NaSr4GeSe4 (P-4), neutral Se vacancy | r2SCAN | total magnetic moment difference (cell with one vacancy minus perfect cell): 0.00 μB
Al2 Mg1 O6 Sn1 (R3, rhombohedral), neutral oxygen vacancy defect | r2SCAN | total magnetic moment difference (cell with one vacancy minus perfect cell): 0.00 μB
Nb1 O4 Ru1 (I41md, tetragonal), neutral oxygen vacancy defect | r2SCAN | total magnetic moment difference (cell with one vacancy minus perfect cell): 0.01 μB
Li2 Mn1 O5 Sc2 (C2/m, monoclinic), neutral oxygen vacancy defect | r2SCAN+U | total magnetic moment difference (cell with one vacancy minus perfect cell): 0.00 μB
Al1 Li1 Mg7 O15 V6 (P1, triclinic), neutral vanadium vacancy defect | r2SCAN+U | total magnetic moment difference (cell with one vacancy minus perfect cell): 1 μB
Li17 N16 Zn15 (I-43m, cubic), neutral nitrogen vacancy defect | r2SCAN | total magnetic moment difference (cell with one vacancy minus perfect cell): 0.00 μB
Cu6 La7 O21 Rh1 (R-3, rhombohedral), neutral copper vacancy defect | r2SCAN | total magnetic moment difference (cell with one vacancy minus perfect cell): 1 μB
O4 Pb1 Sc2 (Pnma, orthorhombic), neutral oxygen vacancy defect | r2SCAN | total magnetic moment difference (cell with one vacancy minus perfect cell): 0.00 μB
Li2HfWO6 (R3), neutral O vacancy | r2SCAN+U | total magnetic moment difference (cell with one vacancy minus perfect cell): 2 μB
Al1 B2 Lu1 O6 (R-3, rhombohedral), neutral oxygen vacancy defect | r2SCAN | total magnetic moment difference (cell with one vacancy minus perfect cell): 0.00 μB
Li2 Mo3 Se4 (P-1, triclinic), neutral selenium vacancy defect | r2SCAN | total magnetic moment difference (cell with one vacancy minus perfect cell): 0.00 μB
ordered K0.5Na0.5BTeO5 (Pna21, orthorhombic), neutral oxygen vacancy defect | r2SCAN | total magnetic moment difference (cell with one vacancy minus perfect cell): 0.00 μB